Within HISS, interstitial hydrogen near the interface between amorphous La2O3 and the underlying amorphous SiO2 (3.5 Å into the amorphous SiO2 from interface 2, bonded to 1 O at charge +1, bonded to 1 Si at charge -1) (remark: one site in one model; a metastable level in HSE06; includes a wider rearrangement of the stack; the same calculation in HSE06 missed its lab check) is found to have a +1/0 trap level above the valence band edge of amorphous La2O3 of 5.31 eV.